Crystal, Method, Result
a Σ17(410) grain boundary in Cu with its roomy atom taken out and its tight atom taken out, r2SCAN, segregation energy per defect -0.347 eV; boundary energy 1.99 J/m²; excess volume 0.903 Å; specific resistance 0.2785 fΩ m²
C-decorated (213̄0) grain boundary of Ru (interstitial site no. 1), "LDA (Quantum ESPRESSO, on a learned potential's structure)", segregation energy per defect -1.66 eV; boundary energy 1.21 J/m²
"a Σ3(111) grain boundary in Ir with H in hole 2 and H in hole 3, in a 2-fold cell", r2SCAN, segregation energy per defect -0.448 eV; boundary energy -0.946 J/m²; excess volume 0.604 Å
"N-segregated Σ11(113) GB of Rh (2× cell, interstitial position 1)", PET-MAD (a learned potential), segregation energy per defect -0.269 eV; boundary energy 0.251 J/m²; excess volume 0.332 Å
Ir Σ11(113) grain boundary with Cl at interstitial site 1, "LDA (Quantum ESPRESSO, on a learned potential's structure)", segregation energy per defect -1.77 eV
iridium Σ5(310) boundary with an interstitial carbon impurity at site #1, PET-MAD (a learned potential), segregation energy per defect -1.60 eV; boundary energy 0.447 J/m²; excess volume 0.580 Å
"Σ5 twist (100) grain boundary in Co, second form, with B in hole 1 and S in hole 2", PET-OMATPES (a learned potential), segregation energy per defect -2.48 eV; boundary energy -0.954 J/m²; excess volume 0.646 Å
Σ7 (123) CSL boundary in tungsten with solute H in interstitial void 1, "r2SCAN (our DFT code, relaxing)", segregation energy per defect -0.919 eV; excess volume 0.338 Å; specific resistance 1.113 fΩ m²
Σ13(510) grain boundary in W with a vacancy at the loose site, PET-MAD (a learned potential), segregation energy per defect 0.318 eV; excess volume 1.01 Å
"a (20-21) grain boundary in Ru with its tight atom taken out, in a 2-fold cell", PET-MAD (a learned potential), segregation energy per defect 0.23 eV; boundary energy 1.65 J/m²; excess volume 0.297 Å
a (10-11) grain boundary in Ru with C in hole 1 and O in hole 2, PET-MAD (a learned potential), segregation energy per defect -0.723 eV; boundary energy -1.36 J/m²; excess volume 0.871 Å
N-doped Co Σ19(331) grain boundary (interstitial site 1), PET-OMATPES (a learned potential), segregation energy per defect -0.65 eV; boundary energy 0.607 J/m²; excess volume 0.405 Å